DFT results

Crystal, Space group, Functional, ρ(300 K) [micro-ohm cm]
Ti₂V₂CN, Imm2, DFT (r2SCAN), 33